DFT results

[r2SCAN+rVV10] SrCaNi in P21/m: stiffness coefficient c46 = 0.1 GPa
[r2SCAN+rVV10] C17H22N2O2 in P1, No. 1: stiffness coefficient c44 = 5.0 GPa, stiffness coefficient c55 = 9.7 GPa, stiffness coefficient c66 = 9.2 GPa, stiffness coefficient c14 = -1.7 GPa, stiffness coefficient c15 = -0.9 GPa, stiffness coefficient c16 = -1.5 GPa
[r2SCAN+rVV10] C2H8CaO6P2 in C2/c, No. 15: stiffness coefficient c46 = -0.2 GPa
[r²SCAN] alpha-Tb: stiffness coefficient c11 = 78.9 GPa, stiffness coefficient c12 = 25.2 GPa, stiffness coefficient c13 = 20.1 GPa, stiffness coefficient c33 = 77.6 GPa, stiffness coefficient c44 = 24.8 GPa; vs observed: C11 = 69.24 GPa (α, close-packed hexagonal, single crystal, 300 K), C12 = 24.98 GPa (α, close-packed hexagonal, single crystal, 300 K), C13 = 21.79 GPa (α, close-packed hexagonal, single crystal, 300 K), C33 = 74.4 GPa (hexagonal, single crystal, 298 K), C44 = 21.8 GPa (single crystal)
[r²SCAN] VNiPd in C2/m, No. 12: stiffness coefficient c11 = 315 GPa, stiffness coefficient c12 = 182 GPa, stiffness coefficient c13 = 127 GPa, stiffness coefficient c22 = 270 GPa, stiffness coefficient c23 = 201 GPa, stiffness coefficient c33 = 230 GPa
[r2SCAN+rVV10] C12H12Br2CdN2O2 in P-1, No. 2: stiffness coefficient c11 = 29.8 GPa, stiffness coefficient c12 = 12.1 GPa, stiffness coefficient c13 = 20.6 GPa, stiffness coefficient c22 = 40.4 GPa, stiffness coefficient c23 = 17.2 GPa, stiffness coefficient c33 = 40.3 GPa
[r2SCAN+rVV10] Ca6Te5Se in C2/m, No. 12: stiffness coefficient c44 = 35.5 GPa, stiffness coefficient c55 = 35.6 GPa, stiffness coefficient c66 = 28.7 GPa, stiffness coefficient c15 = -9.6 GPa, stiffness coefficient c25 = 9.5 GPa, stiffness coefficient c35 = 0.0 GPa
[r2SCAN+rVV10] Sn5TeSe5 in C2/m: stiffness coefficient c11 = 74.8 GPa, stiffness coefficient c12 = 19.7 GPa, stiffness coefficient c13 = 35.7 GPa, stiffness coefficient c22 = 86.2 GPa, stiffness coefficient c23 = 12.3 GPa, stiffness coefficient c33 = 76.8 GPa
[r²SCAN] La3Fe2Si4 in C2/m, No. 12: stiffness coefficient c11 = 128 GPa, stiffness coefficient c12 = 67.7 GPa, stiffness coefficient c13 = 30.7 GPa, stiffness coefficient c22 = 140 GPa, stiffness coefficient c23 = 35.6 GPa, stiffness coefficient c33 = 161 GPa
[r²SCAN] Ag4Al3 in Immm: stiffness coefficient c44 = 65.6 GPa, stiffness coefficient c55 = 34.8 GPa, stiffness coefficient c66 = 45.7 GPa
[r2SCAN+rVV10] Sr3Sc2Bi4 in C2/m, No. 12: stiffness coefficient c11 = 45.9 GPa, stiffness coefficient c12 = 24.9 GPa, stiffness coefficient c13 = 13.8 GPa, stiffness coefficient c22 = 58.1 GPa, stiffness coefficient c23 = 17.8 GPa, stiffness coefficient c33 = 43.3 GPa
[r²SCAN] La6CN3F2 in C2/m: stiffness coefficient c44 = 61.2 GPa, stiffness coefficient c55 = 62.7 GPa, stiffness coefficient c66 = 50.1 GPa, stiffness coefficient c15 = -13.6 GPa, stiffness coefficient c25 = 15.2 GPa, stiffness coefficient c35 = 0.8 GPa
[r²SCAN] Ba2LaVO6 in Fm-3m, No. 225: stiffness coefficient c11 = 257 GPa, stiffness coefficient c12 = 77.7 GPa, stiffness coefficient c44 = 34.6 GPa
[r²SCAN] fergusonite-type NdTaO4: stiffness coefficient c44 = 70.7 GPa, stiffness coefficient c55 = 73.0 GPa, stiffness coefficient c66 = 57.7 GPa, stiffness coefficient c15 = 24.7 GPa, stiffness coefficient c25 = 2.0 GPa, stiffness coefficient c35 = -21.6 GPa
[r2SCAN+rVV10] MgZnTe2 in R3m, No. 160: stiffness coefficient c11 = 71.4 GPa, stiffness coefficient c12 = 31.3 GPa, stiffness coefficient c13 = 28.0 GPa, stiffness coefficient c33 = 80.2 GPa, stiffness coefficient c44 = 14.3 GPa, stiffness coefficient c14 = -5.7 GPa
[r²SCAN] GeIrSe in P2_1, No. 4: stiffness coefficient c46 = -22.4 GPa